{"formula": "Ta5Pd", "sg": "P-1", "xc": "PET-OMat-S (machine-learned potential)", "volume per atom [Å3/atom]": 17.8}
{"formula": "cubic calcium hexafluorozirconate", "xc": "r²SCAN+D3(BJ)+SOC", "volume per atom [Å3/atom]": 19.3}